| crystal | method | Ti-H bond length of the adsorbed species [angstrom] | length of the C–C bond in the adsorbed state [angstrom] |
|---|---|---|---|
| adsorbed Ti(C₂H₄)Br₃ on Al-terminated Al₃Ti(110) | rev-vdW-DF2 | 2.14 | 1.53 |